PBE+D3(BJ) predicts that BiSbI$_{6}$ [P312, trigonal] has a lattice constant a of 7.442 Å, a lattice constant c of 6.909 Å, a density of 5.473 g/cm³, a mean distance to the nearest neighbour of 3.043 Å and a mean spacing of the layers of 6.909 Å.

PBE+D3(BJ) gives a sheet of CeTe3 [Cmcm] (1 layer) a work function of 4.6 eV.

PBE+D3(BJ) predicts that a substitutional Pb impurity at the In site (Pb$_{\mathrm{In}}$) in indium gallium sulfide InGaS$_{2}$ [P6$_{3}$mc, hexagonal] (substitution level 1/8) has a lattice constant a of 3.743 Å, a lattice constant c of 15.91 Å, a mean distance from the doped site to its 4 nearest neighbours of 2.700 Å and a change in volume per atom of 1.460 %.

PBE+D3(BJ) gives Hf$_{2}$SSe$_{3}$ [C2/m, monoclinic] (remark: doubtful) a mean electron mass of 0.42 m_e.

rev-vdW-DF2 gives a neutral N vacancy defect (Vac$_{\mathrm{N}}$) (site 2 of 3) in tantalum niobium nitride TaNb$_{4}$N$_{5}$ [P$\bar{6}$m2, hexagonal] (40-atom cell, μ$_{i}$ = μ$_{i}$(pure element)) (remark: doubtful: it includes the strain energy of another functional's geometry) a defect formation energy of 4.8 eV.

DFT (PBE) predicts that a neutral Se-on-S antisite (Se$_{\mathrm{S}}$) (site 2 of 3) in a sheet of ZrHf$_{2}$SeS$_{5}$ (36-atom supercell) (remark: doubtful) has an ionization energy of 6.3 eV.

DFT (PBEsol) predicts that the (110) surface plane of hafnium niobium carbide Hf$_{4}$NbC$_{5}$ [I4/mmm, tetragonal] (d$_{slab}$ = 6.9 Å) has a density of states within about 0.2 eV of the Fermi level of 0.154 states/eV per atom.

PBE+D3(BJ) gives the indium gallium aluminum antimonide In$_{2}$GaAlSb$_{4}$ [Pmm2, orthorhombic] a volume of 32 Å³/atom.